First-principles data

MoAlB in C2/c, monoclinic, Zn_{Al}, substitution level 1/10; vdW-DF-cx (remark: doubtful: it includes the strain energy of another functional's geometry); substitution energy E_sub: 0.4 eV
MnZrO₃ in R3c, rhombohedral, Bi_{Mn}, substitution level 1/8; PBE; substitution energy E_sub: 3.4 eV
Ba3TaTi2O9 in P-3m1, As substituting for O (next to 2 Ti), 1 in 18; r2SCAN (remark: doubtful: it includes the strain energy of another functional's geometry); substitution energy E_sub: 7.5 eV
LaTi₂TaO₈ in I4̄m2, tetragonal, Sb_{Ti} (site 1 of 2), substitution level 1/6; PBE (remark: doubtful); substitution energy E_sub: 6.9 eV
ordered AlP₀.₇₅As₀.₂₅ in Amm2, orthorhombic, Pb_{Al} (next to 1 As and 3 P), substitution level 1/16; LDA (remark: doubtful: it includes the strain energy of another functional's geometry); substitution energy E_sub: 2.4 eV
ordered Ga₀.₇₅Al₀.₂₅As₀.₂₅P₀.₅Sb₀.₂₅ in Aem2, orthorhombic, Hg_{Al}, substitution level 1/4; PET-MAD-S 1.6 (machine-learned potential); substitution energy E_sub: 1.6 eV
Au₃AgIn in P3m1, trigonal, Sn_{In}, substitution level 1/6; SevenNet-0 (machine-learned potential); substitution energy E_sub: 0.1 eV
MnCoB₄ in Pmm2, orthorhombic, Ru_{Co}, substitution level 1/4; MACE-MPA-0 (machine-learned potential); substitution energy E_sub: 0.0 eV
La₂AgCuSi₂ in P6̄m2, hexagonal, Pb_{Ag}, substitution level 1/4; PBEsol; substitution energy E_sub: 0.2 eV
In₂AlAsSb₂ in Imm2, orthorhombic, Ge_{Al}, -4.5% biaxial strain in the (001) plane ({001} in the parent tetragonal cell), 1/5 doping; PBE (remark: doubtful); substitution energy E_sub: 1.0 eV
tetragonal Mn₂Sb, Sn_{Sb}, substitution level 1/8; r2SCAN (remark: not the ground state; doubtful: two programs disagree under PBEsol); substitution energy E_sub: 0.3 eV
NbReSi in P31m, trigonal, Al_{Si} (6-fold site), substitution level 1/9; PET-OMAD-S (machine-learned potential); substitution energy E_sub: 0.9 eV
Ge2CO2 in I-4m2, F substituting for O, under -0.5% of biaxial strain in the (001) plane (on the ordered crystal's own axes), 1 in 10; SevenNet-l3i5+D3(BJ) (machine-learned potential); substitution energy E_sub: 0.3 eV
Ga5AlSb6 in P3m1, Pb substituting for Ga (site 4 of 5), 1 in 15; PBE (remark: doubtful); substitution energy E_sub: 0.9 eV
PtSTe in P3m1, trigonal, Sb_{Te}, substitution level 1/9; PBEsol; substitution energy E_sub: -0.2 eV
TaSiC2 in P3m1, Nb substituting for Ta, 1 in 9; PET-OMat-S (machine-learned potential); substitution energy E_sub: 0.3 eV
ScGaAlInO₆ in R3, rhombohedral, Zr_{Sc}, substitution level 1/4; r2SCAN (remark: doubtful); substitution energy E_sub: 2.1 eV
Nb₂SC MAX phase in P6₃/mmc, hexagonal, P_{C}, substitution level 1/8; LAK (remark: doubtful: it includes the strain energy of another functional's geometry); substitution energy E_sub: 0.4 eV
CuZn2GaS4 in I-42m, Ag substituting for Zn, 1 in 8; r2SCAN; substitution energy E_sub: 2.1 eV
defect chalcopyrite ZnGa2Te4 in I-4, Pb substituting for Ga (site 1 of 2), 1 in 10; LAK (remark: doubtful: it includes the strain energy of another functional's geometry); substitution energy E_sub: 1.2 eV
NaAlGe in P4/nmm, tetragonal, Bi_{Ge}, substitution level 1/8; PBE; substitution energy E_sub: 0.4 eV
B₂SbAs in P4̄m2, tetragonal, Sn_{Sb}, substitution level 1/8; rSCAN (remark: doubtful: it includes the strain energy of another functional's geometry); substitution energy E_sub: 0.7 eV
InTe in I4/mcm, tetragonal, Br_{Te}, +1% (001) epitaxial strain, dopant fraction 1/16; PBEsol (remark: doubtful); substitution energy E_sub: -0.1 eV
Hf5NbC6 in P-3m1, Ta substituting for Nb, 1 in 4; r2SCAN; substitution energy E_sub: -0.2 eV